First-principles data

Calculations on substitutional Fe on the Ta site (FeTa) in LiNbO3-type lithium tantalate with DD-RSH-CAM (remark: the carriers may be the host's own; a charge may not be stable; a further charge may be stable; this method missed its lab check) yield a highest stable defect charge state of 5 e.
With r²SCAN with HSE06 band edges, we obtain for substitutional Gd on the Sr site (GdSr) in Aurivillius-phase strontium bismuth tantalate (Cmc21) (remark: a further charge may be stable; this method missed its lab check) a highest stable defect charge state of 1 e and a minimum stable charge q_min of 0.00 e.
With HSE06 hybrid DFT, we obtain for substitutional Na on the Pb site (NaPb) in rocksalt lead selenide (Fm-3m) (remark: this method missed its lab check) a highest stable defect charge state of 0.00 e and a minimum stable charge q_min of -1 e.
Calculations on substitutional I on the Se site (ISe) in cubic zinc selenide with r²SCAN with HSE06 band edges (remark: a further charge may be stable; this method missed its lab check) yield a highest stable defect charge state of 1 e and a minimum stable charge q_min of 0.00 e.